DFT results

## Cd2Ta2O7 [Fd-3m]
r2SCAN+U results
magnetic moment: 0.00 μB/atom